First-principles data

NH3 adsorbed on Rh(111) precovered with 6.0 Cl per nm², 1.01 nm² cell by r²SCAN+rVV10//rev-vdW-DF2 (remark: the same calculation in rev-vdW-DF2 missed its lab check on clean surfaces; the slab's lower magnetic state isn't used) -> adsorption energy, with more negative values meaning stronger binding -1.53 eV, ΔΔE_ads vs. clean surface (positive = weaker binding) -0.28 eV